Calculated properties

polar o-phase (Pca21) HfO<sub>2</sub> (001) film with 6 layers of metal ions and vacuum on both sides, polar axis c, 1×2 cell, with 2 × (OH⁻ added on the positive face and H⁺ added on the negative face), doped with 1 Al for Hf and 1 interstitial H per 52 Å² cell, dopants in the outermost cation layer at the polarization's positive face by PBEsol on r2SCAN+rVV10 geometries (remark: not checked against measurements) → dissolution energy of aluminium from α-alumina and H<sub>2</sub>O, with monoclinic HfO<sub>2</sub> as by-product -0.873 eV per Al
a free-standing (001) film of 6 cation layers cut from polar orthorhombic (Pca21) ZrO2, polar axis c, 1×2 cell, with 2 × (OH⁻ added on the positive face and H⁺ added on the negative face), doped with 1 Al for Zr and 1 interstitial H per 53 Å² cell, dopants in the outermost cation layer at the polarization's positive face by one-shot HSE06 on r2SCAN+rVV10 orbitals and geometries (remark: not checked against measurements) → dissolution energy of aluminium from α-alumina and H<sub>2</sub>O, with monoclinic ZrO<sub>2</sub> as by-product -0.678 eV per Al